Relaxed structures from a DFT study of a Ga vacancy near the interface of SiO2 on the polar faces of Al0.25Ga0.75N

They can include metastable forms and reference structures, such as a clean host or a free molecule. Learned potentials proposed many of the starting structures, and made any amorphous part.

A periodic cell (Al20Ga58H6N75O73Si33, net moment 1 μB), relaxed in r2SCAN:
265
Lattice="11.4786 0 0 -0.4415 11.4701 0 0.8757 -0.6175 24.9292" pbc="T T T"
N 2.305 8.826 0.43
N 8.487 7.163 0.509
N 4.619 11.049 0.594
N 9.399 4.142 0.688
N 6.237 4.873 0.743
N 3.292 5.699 0.724
N 0.156 6.436 0.703
N 5.419 7.911 0.694
N 1.882 0.401 0.841
N 1.03 3.376 0.847
N 10.756 9.548 0.843
N 10.37 1.115 0.934
N 7.222 1.887 0.87
N 4.131 2.675 0.941
N 7.779 10.309 0.852
Ga 10.289 7.698 1.245
Ga 4.09 9.28 1.22
Ga 3.739 0.83 1.316
Ga 11.153 4.685 1.338
Ga 8.024 5.388 1.264
Ga 1.919 7.02 1.264
Ga 7.213 8.5 1.323
Al 1.058 10.048 1.27
Ga 6.788 0.069 1.362
Ga 9.011 2.377 1.413
Ga 2.784 3.954 1.426
Al 5.017 6.153 1.384
Al 9.484 10.836 1.443
Al 0.593 1.635 1.455
Ga 5.904 3.152 1.499
N 10.27 7.701 3.225
N 4.107 9.203 3.225
N 1.101 9.963 3.195
N 6.771 0.069 3.31
N 3.722 0.835 3.283
N 0.625 1.622 3.321
N 11.168 4.67 3.285
N 8.031 5.432 3.254
N 5.007 6.199 3.287
N 1.971 6.991 3.257
N 7.158 8.467 3.271
N 9.441 10.773 3.316
N 8.973 2.386 3.357
N 5.903 3.188 3.412
N 2.806 3.975 3.36
Ga 1.949 0.306 3.881
Ga 10.322 1.1 3.938
Ga 1.03 3.415 3.949
Ga 9.39 4.193 3.931
Al 6.317 4.955 3.934
Al 3.262 5.724 3.914
Ga 0.163 6.459 3.88
Ga 8.508 7.204 3.913
Al 5.425 7.968 3.881
Al 2.382 8.738 3.884
Ga 10.781 9.483 3.872
Ga 7.658 10.255 3.93
Ga 4.566 10.999 3.923
Ga 7.204 1.857 3.971
Ga 4.117 2.631 3.953
N 1.938 0.312 5.824
N 6.325 4.95 5.832
N 3.237 5.724 5.819
N 5.426 8.004 5.798
N 2.408 8.706 5.81
N 10.767 9.488 5.824
N 10.312 1.081 5.876
N 7.181 1.822 5.903
N 4.108 2.62 5.891
N 0.993 3.418 5.882
N 9.439 4.195 5.879
N 0.183 6.42 5.857
N 8.512 7.227 5.874
N 7.614 10.292 5.89
N 4.588 10.981 5.883
Al 1.929 6.949 6.423
Al 6.745 0.073 6.482
Ga 3.698 0.81 6.503
Ga 0.616 1.594 6.47
Ga 8.972 2.377 6.454
Ga 5.885 3.165 6.502
Ga 2.779 3.926 6.473
Al 11.18 4.664 6.467
Ga 8.078 5.437 6.541
Ga 5.013 6.225 6.52
Ga 10.302 7.712 6.466
Ga 7.177 8.5 6.538
Al 4.146 9.229 6.468
Ga 1.061 9.999 6.452
Ga 9.418 10.751 6.473
N 1.931 6.909 8.319
N 6.721 0.107 8.366
N 0.644 1.538 8.409
N 8.964 2.358 8.368
N 2.805 3.876 8.418
N 11.178 4.617 8.357
N 10.277 7.726 8.413
N 4.199 9.184 8.371
N 1.075 10.045 8.409
N 9.413 10.726 8.43
N 3.663 0.851 8.452
N 5.845 3.203 8.455
N 8.037 5.415 8.502
N 5.072 6.222 8.52
N 7.153 8.502 8.542
Ga 0.122 6.418 8.938
Ga 2.401 8.71 8.911
Al 1.944 0.318 9.04
Ga 10.296 1.078 8.951
Ga 7.19 1.871 9.02
Al 4.11 2.63 8.971
Ga 3.283 5.645 9.038
Ga 7.599 10.343 9.045
Ga 1.026 3.338 9.058
Ga 9.413 4.117 9.052
Ga 8.519 7.218 9.131
Ga 10.788 9.491 9.061
Ga 4.567 10.993 9.122
Al 6.317 4.913 9.159
Al 5.44 7.984 9.191
N 10.305 1.095 10.834
N 4.072 2.645 10.829
N 2.379 8.563 10.827
O 7.305 10.949 10.833
N 7.316 2.137 10.92
N 0.151 6.417 10.862
N 1.915 0.325 10.988
N 0.982 3.234 11.031
N 9.448 4.032 10.982
N 3.213 5.645 11.033
N 10.902 9.482 11.031
N 4.344 10.878 11.005
N 6.31 4.89 11.123
N 8.559 7.18 11.07
Al 1.873 6.863 11.182
N 5.396 8.017 11.194
Ga 3.769 0.867 11.393
Ga 11.208 4.626 11.546
Al 0.521 1.452 11.552
Al 9.052 2.274 11.6
Ga 5.792 3.033 11.641
Al 3.94 9.244 11.637
Ga 1.245 9.953 11.553
Ga 2.747 3.82 11.68
Ga 8.165 5.331 11.678
Ga 10.361 7.686 11.737
Ga 9.742 10.845 11.659
Ga 4.97 6.162 11.825
Ga 7.24 8.316 11.91
N 7.905 10.234 11.949
O 11.441 0.472 13.043
O 5.264 2.06 13.141
O 2.55 9.573 13.092
H 2.751 3.781 13.2
O 9.234 1.875 13.29
O 11.407 5.171 13.268
H 10.531 7.862 13.252
O 8.708 5.319 13.398
O 4.994 6.101 13.66
O 7.515 8.573 13.742
Si 7.615 10.177 13.834
Si 10.214 0.883 14.095
Si 10.101 5.281 14.197
O 8.985 10.92 14.355
Si 5.269 2.526 14.684
Si 2.9 9.413 14.706
O 6.403 10.739 14.729
O 6.463 3.63 14.806
O 3.74 8.052 14.817
Si 4.265 6.527 15.033
O 3.814 10.71 14.962
O 3.797 3.052 15.08
O 10.141 3.984 15.16
O 10.155 6.568 15.216
O 2.962 5.551 15.268
O 10.873 1.505 15.423
O 1.203 3.456 15.617
Si 5.609 -0.272 15.69
O 5.624 1.331 15.718
Si 2.716 4.023 15.779
O 1.693 9.371 15.769
Si 11.152 3.032 15.951
O 7.827 5.635 15.973
Si 7.203 4.134 16.147
Si 9 6.722 16.324
O 5.168 6.562 16.409
O 8.594 8.3 16.502
O 8.216 3.019 16.735
O 10.836 9.728 16.698
Si 0.872 9.358 17.171
O 5.116 10.619 17.2
O 3.021 3.966 17.34
O 6.039 4.271 17.275
Si 9.379 9.44 17.354
O 10.714 3.098 17.522
O 8.447 10.757 17.584
Si 5.664 5.77 17.762
O 9.536 6.283 17.792
O 0.953 7.912 17.938
Si 9.168 2.993 18.056
O 1.446 10.499 18.196
O 6.987 6.306 18.578
Si 5.404 -0.412 18.772
O 8.982 1.609 18.847
Si 3.162 4.668 18.764
O 4.44 5.672 18.807
O 4.434 0.888 18.921
O 9.758 8.943 18.852
Si 8.446 0.098 18.952
O 8.695 4.199 19.043
O 1.844 5.568 19.028
Si 8.51 5.814 18.959
O 6.871 0.078 19.196
Si 1.375 7.091 19.296
Si 1.694 -0.38 19.714
O 3.398 3.416 19.742
O 4.465 9.772 19.66
O 2.095 1.177 19.889
O 2.633 7.875 19.927
Si 3.593 1.831 19.967
O 11.199 10.843 20.136
Si 9.922 9.863 20.182
O 8.961 6.484 20.349
O 11.616 6.935 20.346
O 8.647 10.84 20.253
Si 3.315 9.15 20.649
O 2.189 10.306 20.773
Si 10.218 7.156 21.115
O 10.025 8.752 21.332
O 4.403 1.82 21.362
O 5.771 -0.313 22.088
O 3.668 8.653 22.167
Si 5.255 1.134 22.535
O 10.146 6.489 22.621
O 5.343 4.158 23.24
O 1.592 7.301 23.211
O 6.14 8.623 23.177
O 6.458 1.916 23.303
O 11.483 4.266 23.287
O 2.751 4.687 23.346
O 10.197 1.902 23.384
O 8.783 4.094 23.378
O 7.405 6.24 23.402
O 1.535 0.857 23.482
O 4.682 6.59 23.534
Si 2.739 8.373 23.499
Ga 6.017 10.363 23.542
O 8.204 -0.573 23.571
O 8.718 8.319 23.581
O 2.055 9.86 23.628
O 10.336 10.331 23.625
O 4.109 0.703 23.68
Ga 7.02 3.688 23.715
Ga 1.191 5.571 23.675
Si 8.958 6.736 23.703
Si 10.21 3.449 23.798
Si 6.152 7.218 23.846
Ga 11.276 0.576 23.885
Si 4.202 5.057 23.852
Si 2.727 -0.055 24.006
Si 8.861 9.845 24.01
H 8.067 1.235 24.774
H 1.936 2.75 24.75
H 11.571 9.018 24.75
H 5.084 2.092 24.854

A periodic cell (Al20Ga58H6N75O73Si33, net moment 1 μB), relaxed in r2SCAN:
265
Lattice="11.4786 0 0 -0.4415 11.4701 0 0.8757 -0.6175 24.9292" pbc="T T T"
N 2.309 8.822 0.434
N 8.495 7.158 0.501
N 4.625 11.046 0.597
N 9.403 4.136 0.692
N 6.243 4.869 0.748
N 3.296 5.696 0.726
N 0.161 6.432 0.706
N 5.424 7.907 0.696
N 1.887 0.399 0.847
N 1.034 3.372 0.85
N 10.76 9.547 0.844
N 10.373 1.111 0.937
N 7.228 1.881 0.875
N 4.137 2.671 0.949
N 7.784 10.304 0.852
Ga 10.294 7.696 1.245
Ga 4.096 9.277 1.223
Ga 3.745 0.826 1.322
Ga 11.157 4.682 1.341
Ga 8.031 5.386 1.264
Ga 1.924 7.017 1.266
Ga 7.22 8.494 1.321
Al 1.06 10.046 1.274
Ga 6.795 0.064 1.367
Ga 9.015 2.371 1.42
Ga 2.788 3.95 1.427
Al 5.022 6.149 1.385
Al 9.487 10.833 1.446
Al 0.596 1.632 1.459
Ga 5.912 3.147 1.504
N 10.272 7.703 3.226
N 4.111 9.203 3.229
N 1.101 9.962 3.198
N 6.777 0.065 3.316
N 3.727 0.83 3.29
N 0.625 1.618 3.325
N 11.171 4.668 3.288
N 8.036 5.43 3.254
N 5.01 6.196 3.286
N 1.974 6.991 3.256
N 7.162 8.465 3.271
N 9.443 10.771 3.319
N 8.975 2.38 3.364
N 5.912 3.182 3.417
N 2.809 3.973 3.361
Ga 1.95 0.304 3.885
Ga 10.324 1.095 3.947
Ga 1.032 3.412 3.95
Ga 9.393 4.188 3.933
Al 6.321 4.952 3.931
Al 3.263 5.724 3.911
Ga 0.165 6.46 3.878
Ga 8.512 7.203 3.913
Al 5.429 7.966 3.881
Al 2.383 8.738 3.883
Ga 10.781 9.484 3.879
Ga 7.663 10.252 3.939
Ga 4.575 10.997 3.932
Ga 7.209 1.849 3.985
Ga 4.122 2.63 3.951
N 1.938 0.313 5.827
N 6.326 4.946 5.826
N 3.235 5.728 5.814
N 5.426 8.003 5.796
N 2.405 8.71 5.808
N 10.764 9.494 5.833
N 10.312 1.076 5.886
N 7.187 1.811 5.924
N 4.113 2.622 5.886
N 0.994 3.418 5.882
N 9.44 4.19 5.881
N 0.184 6.425 5.853
N 8.515 7.227 5.874
N 7.619 10.289 5.901
N 4.601 10.983 5.898
Al 1.928 6.954 6.422
Al 6.76 0.06 6.515
Ga 3.7 0.814 6.495
Ga 0.615 1.594 6.476
Ga 8.98 2.373 6.469
Ga 5.89 3.162 6.5
Ga 2.783 3.928 6.463
Al 11.182 4.669 6.458
Ga 8.078 5.436 6.532
Ga 5.013 6.221 6.511
Ga 10.304 7.716 6.468
Ga 7.177 8.498 6.545
Al 4.142 9.227 6.462
Ga 1.059 10.001 6.457
Ga 9.415 10.751 6.503
N 11.179 4.633 8.343
N 1.928 6.918 8.32
N 6.749 0.087 8.423
N 3.665 0.859 8.439
N 0.64 1.546 8.416
N 8.975 2.356 8.389
N 2.814 3.881 8.402
N 10.278 7.736 8.416
N 4.184 9.183 8.361
N 1.068 10.051 8.416
N 5.854 3.199 8.455
N 8.034 5.413 8.489
N 5.067 6.212 8.505
N 7.142 8.493 8.539
N 9.402 10.73 8.466
Ga 0.121 6.427 8.943
Ga 2.39 8.717 8.923
Al 1.947 0.327 9.039
Ga 10.308 1.081 8.993
Ga 7.194 1.876 9.025
Al 4.113 2.635 8.966
Ga 1.032 3.359 9.035
Ga 9.418 4.133 9.039
Ga 3.277 5.65 9.031
Ga 8.52 7.211 9.117
Ga 10.789 9.496 9.082
Ga 7.599 10.314 9.139
Ga 4.55 10.993 9.1
Al 6.317 4.915 9.155
Al 5.418 7.973 9.165
N 4.082 2.655 10.821
N 2.357 8.589 10.848
N 10.318 1.096 10.903
N 7.329 2.142 10.933
N 0.147 6.437 10.868
N 1.929 0.346 10.968
N 0.995 3.284 10.981
N 9.451 4.067 10.959
N 3.205 5.659 11.018
N 4.361 10.889 10.972
N 6.31 4.897 11.118
N 8.555 7.183 11.055
N 10.887 9.506 11.073
Al 1.87 6.88 11.187
N 5.347 8.006 11.153
N 7.795 10.208 11.152
Ga 3.783 0.875 11.392
Ga 11.213 4.642 11.54
Al 0.575 1.524 11.555
Al 9.07 2.334 11.608
Ga 5.795 3.045 11.645
Al 3.934 9.268 11.621
Ga 1.231 9.995 11.571
Ga 9.597 10.804 11.566
Ga 2.749 3.838 11.664
Ga 8.162 5.353 11.68
Ga 10.347 7.691 11.749
Ga 7.199 8.389 11.723
Ga 4.957 6.163 11.815
O 7.067 11.065 12.166
O 5.254 2.039 13.129
O 2.56 9.687 13.094
O 11.753 0.991 13.195
H 2.753 3.792 13.183
O 9.295 2.095 13.306
O 11.398 5.138 13.277
H 10.517 7.834 13.265
O 8.703 5.3 13.401
O 7.481 8.85 13.49
O 4.955 6.041 13.649
Si 7.567 10.434 13.673
O 9.174 11.011 13.677
Si 10.345 1.086 13.98
Si 10.094 5.261 14.206
Si 5.23 2.49 14.679
O 3.521 7.904 14.713
Si 2.965 9.404 14.677
O 6.42 3.601 14.814
O 4.189 10.442 14.839
Si 4.178 6.449 15.002
O 6.758 10.945 14.96
O 3.742 2.971 15.069
O 10.141 4.008 15.224
O 10.137 6.568 15.206
O 2.912 5.442 15.271
O 10.679 1.472 15.513
Si 5.761 -0.296 15.723
O 5.55 1.29 15.713
O 1.158 3.337 15.675
Si 2.667 3.924 15.799
O 1.829 9.555 15.814
Si 11.087 2.99 16.012
O 7.795 5.649 15.956
Si 7.168 4.144 16.137
Si 8.989 6.72 16.318
O 5.095 6.574 16.37
O 8.627 8.312 16.505
O 10.88 9.732 16.656
O 8.174 3.038 16.755
Si 0.923 9.417 17.165
O 5.135 10.621 17.23
O 5.995 4.296 17.254
Si 9.431 9.448 17.349
O 3.005 3.899 17.357
O 10.663 3.099 17.584
O 8.493 10.761 17.598
Si 5.619 5.797 17.728
O 9.504 6.266 17.788
O 1.011 7.948 17.895
Si 9.108 3.004 18.089
O 1.429 10.541 18.237
O 6.945 6.338 18.544
Si 5.408 -0.419 18.802
Si 3.144 4.66 18.752
O 4.402 5.69 18.776
O 9.847 8.971 18.845
O 8.926 1.618 18.875
Si 8.454 0.086 18.965
O 4.451 0.893 18.953
O 1.827 5.572 18.987
Si 8.459 5.83 18.953
O 8.622 4.214 19.067
O 6.883 0.035 19.227
Si 1.369 7.1 19.262
O 4.452 9.76 19.668
Si 1.701 -0.352 19.76
O 3.413 3.438 19.763
O 2.115 1.2 19.932
O 2.607 7.872 19.945
Si 3.613 1.853 19.991
Si 9.954 9.876 20.195
O 11.21 10.883 20.201
O 8.919 6.522 20.33
O 11.586 6.934 20.286
O 8.664 10.829 20.259
Si 3.305 9.142 20.661
O 2.197 10.313 20.8
Si 10.203 7.157 21.087
O 10.04 8.751 21.331
O 4.429 1.847 21.382
O 5.774 -0.31 22.095
O 3.67 8.643 22.175
Si 5.266 1.138 22.549
O 10.135 6.476 22.589
O 5.349 4.15 23.245
O 1.589 7.3 23.217
O 6.146 8.62 23.179
O 6.471 1.91 23.324
O 11.485 4.267 23.292
O 2.756 4.684 23.348
O 10.203 1.9 23.385
O 8.789 4.094 23.384
O 7.408 6.236 23.401
O 1.54 0.855 23.488
O 4.688 6.585 23.536
Si 2.739 8.369 23.507
Ga 6.023 10.359 23.545
O 8.21 -0.578 23.57
O 8.73 8.313 23.577
O 2.061 9.858 23.636
O 10.342 10.328 23.626
O 4.115 0.704 23.686
Ga 7.027 3.687 23.723
Ga 1.197 5.568 23.679
Si 8.964 6.728 23.691
Si 10.215 3.446 23.802
Si 6.157 7.214 23.847
Ga 11.28 0.573 23.887
Si 4.208 5.052 23.854
Si 2.733 -0.056 24.012
Si 8.868 9.839 24.009
H 8.071 1.23 24.778
H 1.939 2.744 24.753
H 11.574 9.018 24.752
H 5.092 2.087 24.863

A periodic cell (Al20Ga58H6N75O73Si33, net moment 1 μB), relaxed in r2SCAN:
265
Lattice="11.4786 0 0 -0.4415 11.4701 0 0.8757 -0.6175 24.9292" pbc="T T T"
N 2.293 8.802 0.419
N 8.476 7.136 0.487
N 4.606 11.023 0.579
N 9.389 4.114 0.67
N 6.228 4.843 0.733
N 3.284 5.671 0.701
N 0.148 6.406 0.68
N 5.405 7.883 0.674
N 1.869 0.377 0.84
N 1.021 3.349 0.833
N 10.741 9.52 0.826
N 7.762 10.284 0.839
N 10.357 1.095 0.924
N 7.21 1.859 0.859
N 4.122 2.645 0.938
Ga 8.015 5.359 1.246
Ga 1.91 6.99 1.243
Ga 10.279 7.668 1.218
Ga 4.08 9.255 1.204
Ga 3.728 0.801 1.311
Ga 11.143 4.656 1.32
Ga 7.199 8.472 1.3
Al 1.042 10.023 1.254
Ga 6.773 0.043 1.351
Al 0.581 1.611 1.447
Ga 8.995 2.35 1.402
Ga 2.776 3.925 1.411
Al 5.006 6.123 1.365
Al 9.47 10.812 1.421
Ga 5.896 3.121 1.494
N 8.017 5.389 3.235
N 1.961 6.955 3.233
N 10.26 7.664 3.194
N 7.143 8.43 3.246
N 4.095 9.173 3.209
N 1.09 9.931 3.176
N 6.757 0.036 3.297
N 3.714 0.799 3.281
N 0.613 1.589 3.31
N 8.953 2.349 3.346
N 2.797 3.938 3.346
N 11.155 4.632 3.267
N 4.994 6.158 3.267
N 9.428 10.742 3.294
N 5.895 3.145 3.409
Ga 10.768 9.447 3.838
Ga 1.936 0.272 3.868
Ga 10.307 1.07 3.919
Ga 4.109 2.597 3.95
Ga 1.02 3.38 3.934
Ga 9.378 4.151 3.918
Al 6.303 4.912 3.919
Al 3.248 5.688 3.895
Ga 0.152 6.423 3.854
Ga 8.498 7.164 3.875
Al 5.408 7.929 3.854
Al 2.368 8.703 3.86
Ga 7.644 10.22 3.905
Ga 4.561 10.965 3.921
Ga 7.192 1.813 3.979
N 1.925 0.276 5.813
N 6.306 4.892 5.82
N 3.217 5.681 5.799
N 0.172 6.378 5.827
N 8.503 7.174 5.827
N 5.396 7.954 5.765
N 2.389 8.666 5.783
N 10.755 9.445 5.784
N 10.296 1.052 5.854
N 7.173 1.76 5.923
N 4.104 2.582 5.894
N 0.984 3.378 5.866
N 9.425 4.143 5.868
N 7.602 10.243 5.859
N 4.591 10.942 5.89
Al 11.17 4.624 6.442
Al 1.913 6.91 6.402
Ga 10.288 7.67 6.421
Al 4.121 9.186 6.438
Ga 1.041 9.958 6.42
Ga 9.407 10.713 6.426
Al 6.757 0.003 6.521
Ga 3.689 0.769 6.491
Ga 0.597 1.557 6.456
Ga 8.96 2.33 6.468
Ga 5.885 3.107 6.516
Ga 2.766 3.887 6.464
Ga 8.062 5.392 6.504
Ga 4.992 6.173 6.491
Ga 7.159 8.443 6.473
N 11.167 4.582 8.326
N 1.913 6.871 8.302
N 4.153 9.144 8.339
N 6.773 -0.002 8.438
N 3.655 0.805 8.441
N 0.621 1.507 8.398
N 8.949 2.313 8.399
N 2.795 3.834 8.408
N 10.257 7.678 8.363
N 7.111 8.39 8.434
N 1.05 10.004 8.375
N 9.421 10.695 8.352
N 5.862 3.123 8.494
N 8.013 5.358 8.459
N 5.039 6.151 8.491
Ga 0.102 6.38 8.915
Ga 2.359 8.675 8.899
Al 1.917 0.276 9.005
Ga 10.292 1.027 8.96
Al 4.096 2.584 8.967
Ga 9.403 4.1 9.018
Ga 3.253 5.604 9.038
Ga 10.764 9.447 9.007
Ga 7.201 1.786 9.068
Ga 1.008 3.307 9.051
Al 6.304 4.868 9.144
Ga 8.501 7.153 9.053
Al 5.386 7.926 9.094
Ga 7.659 10.165 9.123
Ga 4.56 10.939 9.105
N 4.048 2.612 10.819
N 11.59 6.404 10.834
N 2.275 8.57 10.826
N 1.869 0.285 10.93
N 10.222 0.991 10.885
N 9.419 4.086 10.934
N 0.938 3.207 11.005
N 3.19 5.64 11.041
N 8.489 7.204 11.007
N 10.735 9.494 10.985
N 4.351 10.866 10.994
N 7.311 1.89 11.103
N 6.298 4.861 11.109
N 5.325 8.036 11.096
Al 1.828 6.849 11.184
Ga 9.139 10.636 11.197
Ga 3.703 0.826 11.342
Ga 7.188 8.589 11.389
Ga 11.187 4.618 11.55
Ga 1.083 9.954 11.524
N 7.399 0.59 11.62
Al 0.488 1.403 11.576
Al 9.133 2.373 11.61
Al 3.842 9.256 11.62
Ga 5.761 3.038 11.658
Ga 2.709 3.786 11.687
Ga 8.135 5.374 11.678
Ga 10.299 7.69 11.685
Ga 4.974 6.171 11.804
O 7.924 9.719 12.742
O 7.261 0.632 12.997
O 2.542 9.599 13.08
O 11.779 0.857 13.223
O 5.14 2.213 13.168
H 2.726 3.757 13.211
H 10.506 7.828 13.195
O 9.598 2.312 13.269
O 11.407 5.188 13.265
O 8.723 5.368 13.387
O 5.084 6.209 13.641
Si 7.588 10.876 13.856
Si 10.463 1.22 14.093
Si 10.113 5.359 14.203
O 9.482 -0.09 14.321
Si 5.277 2.535 14.73
Si 2.924 9.444 14.686
O 3.685 8.04 14.809
O 6.447 3.667 14.869
O 3.963 10.659 14.887
Si 4.311 6.56 15.019
O 6.581 10.501 15.049
O 3.806 2.967 15.232
O 3.072 5.519 15.226
O 10.129 6.7 15.167
O 10.185 4.188 15.31
O 5.768 1.275 15.63
O 10.917 1.705 15.561
Si 5.676 -0.324 15.747
O 1.236 3.616 15.758
O 1.753 9.497 15.792
Si 2.784 4.048 15.853
O 7.831 5.711 15.968
Si 11.186 3.213 16.088
Si 7.215 4.207 16.182
Si 9.017 6.79 16.325
O 5.188 6.636 16.413
O 8.609 8.37 16.509
O 10.864 9.788 16.693
O 8.24 3.105 16.773
Si 0.902 9.44 17.178
O 6.067 4.363 17.324
O 5.019 10.658 17.265
O 3.131 4.069 17.403
Si 9.404 9.513 17.355
O 8.483 10.836 17.596
O 10.722 3.257 17.654
Si 5.682 5.868 17.784
O 9.552 6.332 17.788
O 0.987 7.981 17.925
Si 9.164 3.087 18.117
O 1.451 10.568 18.233
O 7.007 6.434 18.569
Si 5.394 -0.344 18.826
Si 3.213 4.763 18.828
O 8.979 1.687 18.883
O 4.482 5.782 18.862
O 9.792 9.017 18.855
Si 8.461 0.167 18.961
O 4.448 0.974 18.977
Si 8.511 5.904 18.964
O 8.647 4.288 19.091
O 1.88 5.648 19.056
O 6.882 0.133 19.183
Si 1.385 7.168 19.297
Si 1.699 -0.301 19.747
O 4.472 9.843 19.719
O 3.426 3.507 19.811
O 2.095 1.261 19.908
O 2.62 7.968 19.948
Si 3.593 1.913 20.014
Si 9.935 9.929 20.194
O 11.206 10.919 20.173
O 8.958 6.584 20.347
O 11.615 7 20.33
O 8.653 10.897 20.261
Si 3.311 9.224 20.687
O 2.198 10.396 20.815
Si 10.227 7.219 21.116
O 10.042 8.814 21.343
O 4.381 1.861 21.42
O 5.774 -0.3 22.075
O 3.661 8.695 22.195
Si 5.242 1.13 22.554
O 10.154 6.505 22.603
O 5.348 4.154 23.212
O 1.597 7.272 23.188
O 6.134 8.605 23.158
O 6.442 1.901 23.338
O 11.47 4.249 23.266
O 2.747 4.658 23.322
O 10.185 1.884 23.362
O 8.777 4.084 23.363
O 7.397 6.222 23.38
O 1.526 0.842 23.478
O 4.667 6.575 23.513
Si 2.722 8.359 23.505
Ga 6.003 10.344 23.523
O 8.704 8.301 23.566
O 2.002 9.83 23.647
O 10.324 10.316 23.634
O 7.749 10.879 23.555
O 4.102 0.653 23.685
Ga 7.015 3.677 23.71
Ga 1.188 5.544 23.653
Si 8.951 6.717 23.681
Si 10.201 3.429 23.78
Si 4.197 5.037 23.827
Si 6.141 7.198 23.824
Ga 11.264 0.562 23.876
Si 2.707 -0.083 24.006
Si 8.846 9.826 23.999
H 1.928 2.717 24.737
H 11.558 8.996 24.735
H 8.049 1.211 24.762
H 5.09 2.062 24.854
